Calculated properties

An In atom (with a share of the trapped electrons; neighbours O at 2.17, 2.21 and 2.23 Å; nearest metal Zn at 2.85 Å; 1.56 Å from the defect) at an O vacancy holding one H (charge -1; as H on metal; the missing O was bonded to 1 In and 3 Zn; nearest metals In at 1.6 Å, Zn at 2.0 Å, Zn at 2.0 Å, Zn at 2.2 Å and Zn at 3.1 Å) in non-crystalline In–Ga–Zn oxide with [In]:[Ga]:[Zn] = 2:1:3 was studied in HSE06 ΔSCF on r²SCAN geometries (remark: not checked against measurements; a learned potential made the glass; it may ionize in a larger cell; metals trap two of the electrons, and in HSE06 such forms are almost never as stable as charge +1; without the cell's charged background, about 0.2 eV higher per unit of positive charge), where its In 3d XPS binding energy shift vs. the mean over In atoms in the defect-free film equals -0.20 eV. An In atom (neighbours O at 2.10, 2.12, 2.16 and 2.21 Å; H at 1.90 Å; nearest metal In at 3.28 Å; 1.9 Å from the defect) at interstitial H (charge -1; as H on metal; nearest metals In at 1.9 Å, In at 2.0 Å, In at 2.8 Å, In at 3.0 Å and In at 3.3 Å) in amorphous In2O3 was studied in r²SCAN ΔSCF (remark: not checked against measurements; a learned potential made the glass; usually not the lowest form at this charge; without the cell's charged background, about 0.2 eV higher per unit of positive charge), where its In 3d XPS binding energy shift vs. the mean over In atoms in the defect-free film equals -0.31 eV.